Simulation summary

RPBE//rev-vdW-DF2 predicts that the reaction Ru(chd)(CO)3* → Ru(cyclo[CH2CHCHCHCHCH])(CO)3* + H* on Ru(10-15) precovered with 1.2 chd per nm² (1.69 nm² cell, chd: 1,3-cyclohexadiene) (remark: no saddle, as the path falls straight to the products) has a top of the proposed energy profile, with the gas-phase reactant as the zero of energy of -0.39 eV. rev-vdW-DF2 gives the reaction H2O2* → 2 OH* on Ir(111) precovered with 1.9 (MeCp) per nm² (surface cell area 1.61 nm²) (remark: this method missed its lab check on clean surfaces' barriers; any barrier to entering the layer is left out; no saddle was found on the path) a top of the proposed energy profile, with the gas-phase reactant as the zero of energy of -0.70 eV. rev-vdW-DF2 predicts that the reaction AlH2(EtCp)* → AlH2* + (EtCp)* on Al-terminated NiAl(100) (remark: this method missed its lab check; the barrier may be far too high, as the top wasn't joined to the reactant; no saddle, as the path falls straight to the products) has a top of the proposed energy profile, with the gas-phase reactant as the zero of energy of -3.17 eV. RPBE//rev-vdW-DF2 gives W(CH3)6(ads) → W(CH3)5(ads) + CH3(ads) on Si-terminated WSi2(112) (tetragonal phase) precovered with 6.4×10¹⁴ Cl atoms/cm² (surface cell area 1.24 nm²) (remark: the layer has a lower arrangement that the search missed; the surface itself rearranges; the layer rearranges into a higher form than its reference, and a lower one may exist; may include a further rebuilding of the surface; any barrier to entering the layer is left out; no saddle, as the path falls straight to the products; further bonds break past the saddle) a top of the proposed energy profile, with the gas-phase reactant as the zero of energy of 1.24 eV. optB88-vdW//rev-vdW-DF2 gives the reaction Co(iPr-dad)2* → Co(iPr-dad)* + iPr-dad* on Co/Si-terminated CoSi(100) precovered with 2.6 CH3 per nm² (1.56 nm² cell, iPr-dad: 1,4-diisopropyl-1,4-diazabutadiene) (remark: the same calculation in rev-vdW-DF2 missed its lab check on clean surfaces' barriers; any barrier to entering the layer is left out; no saddle, and the path may rise further) a top of the proposed energy profile, with the gas-phase reactant as the zero of energy of -0.41 eV. r2SCAN+rVV10//rev-vdW-DF2 predicts that the elementary step Si2H6* → SiH3SiH2* + H* on the Si termination of TaSi2(10-12) at 9.2 nm⁻² Cl precoverage (surface cell area 1.53 nm²) (remark: the same calculation in rev-vdW-DF2 missed its lab check on clean surfaces' barriers; the layer has a lower arrangement that the search missed; the surface itself rearranges; counts from the reactant's rearranged layer; the top may be too high, as its layer is in a higher form than the reactant's; may include a further rebuilding of the surface; the layer is metastable; no saddle was found on the path) has a top of the proposed energy profile, with the gas-phase reactant as the zero of energy of 1.30 eV. RPBE//rev-vdW-DF2 predicts that the reaction Ti(N(CH3)2)2Cl2* → Ti(CH3NCH2)(N(CH3)2)Cl2* + H* on Al-terminated γ-TiAl(110) precovered with 3.7 N(CH3)2 per nm² (surface cell area 1.37 nm²) (remark: may include the slab's own magnetism; the program warned about an electronic state; no saddle was found on the path) has a top of the proposed energy profile, with the gas-phase reactant as the zero of energy of 2.19 eV.